Simulation summary

triclinic SiH₃F₂NOS (space group P-1), under an applied pressure of 0.5 GPa | HSE06+BSE | lowest direct exciton binding energy 2.416 eV | E_opt (first bright exciton) 5.653 eV | n at 589 nm including e–h interaction 1.629